Simulation summary

formula; space group; system; functional; result; observed
As₂₄BeMg₁₁Si₁₁Sn; P1; (1 1 0) surface; DFT (r2SCAN); specific surface energy 0.82 J m⁻²; -
SrBi2O6; P-31m; -; hybrid DFT (HSE06); calculated energy gap 2.92 eV; optical gap = 2.0 eV (diffuse reflectance)
Cu₂LaLiSe₃; Pnma; -; HSE06+D3; calculated energy gap 1.73 eV; -
FePRu; P6̄2m; -; DFT (r2SCAN); "max. atomic moment 2.89 μB; μ0M 0.92 T; absolute value of the spin polarization at EF 57 %; E(lowest non-FM order) − E(FM) 11.9 meV per magnetic atom"; -